Computed values

When acac ligand fragmentation (acac* → CH₃C(O)CHC(CH₂)O* + H*) on Ru(101̄5) (acac: acetylacetonate) is calculated with rev-vdW-DF2, the C-H bond length in the transition state (breaking bond) is 1.43 Å, the magnitude of the TS imaginary frequency with the slab atoms held fixed is 779 1/cm, the net charge on the adsorbate at the saddle point (Bader partitioning) is -0.88 e and the ΔE_ZPE‡ for the forward reaction is -0.15 eV.